{"compound": "CaNiSi2O6 clinopyroxene", "system": "bands: r2scan, kelvin: 600", "method": "r2SCAN+DMFT on the frontier bands at 600 K, paramagnetic", "paramagnet's gap by DMFT on the frontier bands [eV]": 6.5, "paramagnet's lasting local moment along one axis by DMFT on the frontier bands [μB]": 2}
{"compound": "VO2(M)", "system": "bands: r2scan, kelvin: 600", "measured": "VO2 (monoclinic, P21/c): optical gap 0.62 eV (semiconducting phase, just below the 340 K transition, optical measurements)", "method": "r2SCAN+DMFT on the frontier bands at 600 K, paramagnetic", "paramagnet's gap by DMFT on the frontier bands [eV]": 0.0}